DFT results

Si(111) capped by a monolayer of H, one on each topmost Si, etch step (*Si)SiH2Cl + H2O(g) → *SiH + SiH2Cl(OH)(g) (H2O breaking the last Si-Si back bond), 1.15 nm² surface cell / r2SCAN+rVV10 (remark: not checked against measurements) / binding energy of the reactant on the surface before reaction (negative if bound) -0.20 eV / ΔE_rxn (separated reactants → separated products) -0.70 eV / ΔE_rxn (separated reactants → adsorbed products, before desorption) -0.88 eV / energy change on desorption of the gaseous product 0.18 eV
pristine amorphous HfO2 surface, etch step *HfBr2 + HBr(g) → *HfBr2-Br + H (on 1 O) (HBr splitting its H-Br bond; once the site has reacted with 2 HBr), 1.19 nm² surface cell / RPBE//r2SCAN+rVV10 (remark: not checked against measurements; one patch of a glass that a learned potential made) / binding energy of the reactant on the surface before reaction (negative if bound) -0.23 eV
amorphous SiO2 surface with 4.1 OH nm⁻², etch step (*O)Si(OH)3 + H2O(g) → *OH + Si(OH)4(g) (H2O breaking the last Si-O back bond, with a neighbouring group of the surface as the proton's relay; once the site has reacted with 1 H2O), starting geometry around one Si atom: Si-O bonds of 1.61, 1.62, 1.63 and 1.64 Å, in a cell of 1.45 nm² / ωB97M-V//r2SCAN+rVV10 with a CCSD(T) cluster correction (remark: not checked against measurements; one patch of a glass that a learned potential made; one site of one small amorphous model; the surface is metastable, as it has a lower form) / binding energy of the reactant on the surface before reaction (negative if bound) -0.58 eV / ΔE_rxn (separated reactants → separated products) 0.78 eV / ΔE_rxn (separated reactants → adsorbed products, before desorption) -0.47 eV / energy change on desorption of the gaseous product 1.25 eV
five-coordinate site of ScF3(100), ligand transfer F* + BCl3 → Cl* + BFCl2, which hands Cl to a top Sc atom (originally bonded to 5 F), 1.62 nm² surface cell / r2SCAN+rVV10 (remark: not checked against measurements) / binding energy of the reactant on the surface before reaction (negative if bound) -1.27 eV / ΔE_rxn (separated reactants → separated products) -0.56 eV / ΔE_rxn (separated reactants → adsorbed products, before desorption) -1.86 eV / energy change on desorption of the gaseous product 1.30 eV
bare Cu(111) facet, reaction Ti(NMe2)4 → Ti(NMe2)3* + NMe2* (dissociative adsorption), 0.88 nm² surface cell / r2SCAN+rVV10 (remark: not checked against measurements) / pre-reaction adsorption energy, negative when bound -1.53 eV / E_rxn (product vs. separated reactants) -1.19 eV / reaction energy at the most stable site found, from separated reactants to product -1.33 eV
otherwise H-saturated Si(001)(2×1) containing rebonded SB steps, reaction SiH3CH3(g) → SiH2CH3* + H* (dissociative adsorption) at two neighbouring rebonded atoms at a step's foot (bare Ge and bare Ge), 4.73 nm² surface cell / rev-vdW-DF2//r2SCAN+rVV10 (remark: not checked against measurements) / pre-reaction adsorption energy, negative when bound -0.61 eV / E_rxn (product vs. separated reactants) -1.88 eV
fluorinated β-Ga2O3 (010) surface with an F coverage of 11.6 nm⁻², ligand transfer F* + SiCl4 → Cl* + SiFCl3, which hands Cl to a top Ga atom (originally bonded to 3 F and 2 O; already with 1 Cl in place of as many F), 1.37 nm² surface cell / HSE06-D3(BJ)//r2SCAN+rVV10 (remark: not checked against measurements; the surface is metastable, as it has a lower form) / binding energy of the reactant on the surface before reaction (negative if bound) -0.64 eV / ΔE_rxn (separated reactants → separated products) -0.60 eV / ΔE_rxn (separated reactants → adsorbed products, before desorption) -1.20 eV / energy change on desorption of the gaseous product 0.59 eV
NH2/NH-terminated β-Si3N4(0001) (6.0 NH2 nm⁻², 6.0 NH nm⁻²), reaction N-H* + SiI4 → N-SiI3* + HI (first ligand exchange), 1.50 nm² surface cell / r2SCAN+rVV10 (remark: not checked against measurements) / pre-reaction adsorption energy, negative when bound -0.51 eV / ΔE_rxn from the separated reactants to the separated products -0.36 eV / ΔE_rxn from the separated reactants to the adsorbed products, prior to desorption -0.79 eV / ΔE_des of the gaseous product 0.42 eV
δ-ZnCl2 (100) slab, ligand transfer Cl* + H(Me2amd) → Me2amd* + HCl (Me2amd = N,N'-dimethylacetamidinate), which hands Me2amd to a top Zn atom (originally bonded to 4 Cl), 1.82 nm² surface cell / rev-vdW-DF2//r2SCAN+rVV10 (remark: not checked against measurements) / binding energy of the reactant on the surface before reaction (negative if bound) -1.02 eV / reaction energy with the surface in its lowest-energy configuration found, separated reactants to separated products 0.27 eV
Ge(100)-(2×1), with one H on each dimer atom, reaction Ge-H* + MoO2Cl2 → Ge-Cl* + MoHO2Cl (ligand's swap with surface hydrogen), 1.28 nm² cell / HSE06-D3(BJ)//r2SCAN+rVV10 with a ωB97M-V cluster correction (remark: not checked against measurements) / pre-reaction adsorption energy, negative when bound -0.63 eV / ΔE_rxn from the separated reactants to the separated products 0.47 eV / ΔE_rxn from the separated reactants to the adsorbed products, prior to desorption -0.15 eV / ΔE_des of the gaseous product 0.62 eV
five-coordinate site of α-AlF3(01-12), ligand transfer F* + Si(CH3)4 → CH3* + SiF(CH3)3, which hands CH3 to a top Al atom (originally bonded to 5 F), 1.92 nm² surface cell / rev-vdW-DF2//r2SCAN+rVV10 (remark: not checked against measurements) / binding energy of the reactant on the surface before reaction (negative if bound) -0.74 eV / ΔE_rxn (separated reactants → separated products) 1.14 eV / ΔE_rxn (separated reactants → adsorbed products, before desorption) -0.39 eV / energy change on desorption of the gaseous product 1.54 eV
hydroxylated α-Al2O3(0001), with 15.3 bridging OH per nm², reaction O-SiMe2(NMe2)* + H2O → O-SiMe2(OH)* + HNMe2 (co-reactant's ligand exchange; following O-H* + SiMe2(NMe2)2 → O-SiMe2(NMe2)* + HNMe2; the grafted Si is bonded to one O of the surface), 1.37 nm² cell / r2SCAN+rVV10 (remark: not checked against measurements) / pre-reaction adsorption energy, negative when bound -0.67 eV / ΔE_rxn from the separated reactants to the separated products -0.39 eV / E_rxn at the most stable site found (separated products vs. separated reactants) -0.56 eV / ΔE_rxn from the separated reactants to the adsorbed products, prior to desorption -0.94 eV / ΔE_des of the gaseous product 0.55 eV